Q: What does RPBE give for ordered Ba₀.₅Sr₀.₅Hf₀.₅Ti₀.₅O₃ (Pmmm) (remark: doubtful: it includes the strain energy of another functional's geometry)?
A: The energy of mixing ΔE_mix (reference states: BaSrHf₂O₆ and BaSrTi₂O₆, both in space group Cmmm) is 12.09 meV per atom.